* triclinic Ba<sub>4</sub>Te<sub>2</sub>PS<sub>7</sub> (P1, no. 1), distant pair: BEEF-vdW (remark: doubtful: it includes the strain energy of another functional's geometry) interaction energy of the pair (negative for attraction) -2.377 eV
* tetragonal Al<sub>2</sub>Ga<sub>2</sub>Ca (P4/nmm, no. 129): r²SCAN energy of formation -0.37 eV/atom
* monoclinic IrFe<sub>2</sub> (1 0 0) surface (C2/m, no. 12), t<sub>film</sub> = 8.3 Å: BEEF-vdW net moment 2.11 μB/atom
* rhombohedral ordered Cd<sub>0.6</sub>Hg<sub>0.4</sub>S<sub>0.4</sub>Te<sub>0.6</sub> (11-20) surface (R3m, no. 160), t<sub>film</sub> = 4.4 Å: mBEEF electron affinity 3.86 eV
* antiperovskite SnBa<sub>3</sub>O (Pm-3m, no. 221), Te atom occupying a Sn lattice site, 1/7 substitution: HSE06 substitution energy -0.95 eV
* Sc3In3AlN7 (R3m), neutral Sc-on-In antisite (site 2 of 3), 42-atom cell, from the pure elements: rMS-RPBEl (remark: doubtful: it includes the strain energy of another functional's geometry) defect formation energy -4.66 eV
* gray As (R-3m, no. 166), freestanding sheet, 4-layer-thick film: r2SCAN+D3(BJ) (remark: doubtful) height between the outermost atoms 12.39 Å
* tetragonal ordered LaRh<sub>2</sub>Ge<sub>1.5</sub>Si<sub>0.5</sub> (P-4m2, no. 115): r2SCAN+SOC density of states within about 0.4 eV of the Fermi level 0.570 states/eV per atom